DFT results

compound & space group & case & method & remark & result \\
\hline
tetragonal CSi$_{3}$ & #115 & - & GGA-PBEsol & without LO-TO splitting & ω$_{max}$(Γ) 626 cm^-1 \\
monoclinic ordered W$_{0.6}$Mo$_{0.4}$Si$_{2}$ & #12 & - & PET-OMAD-S (machine-learned potential) & - & compression modulus 209 GPa \\
In2AlAs3 & C2221 & - & GGA-PBEsol & - & density 5.089 g/cm3; mean nearest-neighbour (NN) spacing 2.520 angstrom; a-axis length 5.943 angstrom; lattice constant b 17.80 angstrom; unit-cell parameter c 5.940 angstrom \\
orthorhombic Hf$_{2}$KO$_{6}$Sc & #38 & - & WC & - & calculated min. direct gap 3.707 eV \\
trigonal ordered Hf$_{0.2}$Ti$_{0.8}$Se$_{2}$ & #164 & under biaxial strain of -1.2% in the (0001) plane & GGA-PBE & - & N(E) within ~0.4 eV of E$_{F}$ 0.302 states/eV per atom \\
Cu3Ag3Sn2 & P4mm & at 5 GPa & PET-OMat-S (machine-learned potential) & - & volume per atom 16 Å3/atom \\
trigonal C$_{6}$Si$_{5}$Sn & #156 & - & GGA-PBE & - & average electron effective mass 0.42 m0 \\
rhombohedral C$_{3}$Cd$_{2}$Sn$_{2}$ & #160 & - & SevenNet-l3i5 (machine-learned potential) & - & volume per atom 17 Å3/atom \\